DFT results

AgSn4Sb5 [I4/mmm], Si substituting for Sn (site 2 of 2), 1 in 20
functional: r²SCAN
remark: doubtful: the cells may differ in a second way, such as a distortion that only some of them made, so their differences needn't come from the stated change
density of states within about 0.4 eV of the Fermi level: 0.453 states/eV per atom

Ta2CrS6 [C2/m], sheet, 2 layers
functional: r²SCAN
work function: 5.3 eV

TiAl₁₂(0 0 1) surface [Im3̄], 7.6 Å thick layer
functional: LDA
density of states within about 0.2 eV of the Fermi level: 0.421 states/eV per atom

Ga5P4Sb [I-4]
functional: r²SCAN
lattice constant a: 8.820 Å
lattice constant c: 5.584 Å